First-principles data

| Compound | Symmetry | Theory | Mass density [g cm⁻³] | Nearest-neighbor distance averaged over all atoms [Å] | Lattice parameter along the a axis [Å] | c [Å] | Average Al-site bond length (12 nearest neighbors) [Å] |
|---|---|---|---|---|---|---|---|
| Al1 As1 C2 Zr4 | P-6m2 | r²SCAN | 6.007 | 2.473 | 3.398 | 13.57 | 3.223 |